Compound; Space group; Functional; Cell volume per atom [Å³ per atom]
NiIBr; #160; rev-vdW-DF2; 26.1